When a Li atom occupying a Pd lattice site (Li_Pd) (site 2 of 2) in Ni3Ti-type Pd₃Ti (1 in 36) is calculated with r²SCAN, the substitution energy is 0.7 eV.
We ran HSE06 on an Al atom occupying a Zn lattice site (Al_Zn) in Zn₂AgLa (space group Fm3̄m) (1 in 16) and found that its substitution energy is 0.0 eV.
We ran PBEsol+SOC on Al substituting for Ga (12-fold site) in UIrGa5 (space group P4/mmm) (1 in 20) (remark: doubtful: it includes the strain energy of another functional's geometry) and found that its substitution energy is 0.1 eV.
When an Au atom occupying a Co lattice site (Au_Co) in NiCoLa (space group P6̄m2) (1 in 8) is calculated with r²SCAN, the substitution energy is -1.6 eV.
We ran r²SCAN+rVV10 on a P atom occupying an O lattice site (P_O) (next to 2 Pb) in K₂PbO₃ (potassium metaplumbate) (space group Cmc2₁) (1 in 18) (remark: doubtful: it includes the strain energy of another functional's geometry) and found that its substitution energy is 4.3 eV.
We ran LDA on a Cr atom occupying an Au lattice site (Cr_Au) in In₂Au (space group Fm3̄m) (1 in 8) (remark: doubtful: it includes the strain energy of another functional's geometry) and found that its substitution energy is 2.5 eV.
We ran OFR2 on an As atom occupying a Co lattice site (As_Co) in Heusler AlCo₂Ta (1 in 16) (remark: doubtful: it includes the strain energy of another functional's geometry) and found that its substitution energy is 2.5 eV.
When Zr substituting for Ta in TiTaSn4 (space group I4/mcm) (1 in 4) is calculated with HSE06, the substitution energy is -0.5 eV.
We ran WC on In substituting for Ga in CsGaSe2 (space group C2/c) (1 in 8) (remark: doubtful: it includes the strain energy of another functional's geometry) and found that its substitution energy is 0.3 eV.
When a Mg atom occupying a Ti lattice site (Mg_Ti) in cubic strontium titanium trioxide (space group Pm3̄m) (1 in 7) is calculated with PBEsol (remark: doubtful), the substitution energy is 5.8 eV.
We ran OFR2 on a Pb atom occupying a Mo lattice site (Pb_Mo) in Ni₅Mo (space group F4̄3m) (1 in 4) (remark: doubtful: it includes the strain energy of another functional's geometry) and found that its substitution energy is 1.1 eV.
When a Nb atom occupying a Ge lattice site (Nb_Ge) in alpha-cristobalite germanium(IV) oxide (1 in 8) is calculated with vdW-DF3-opt1, the substitution energy is -1.7 eV.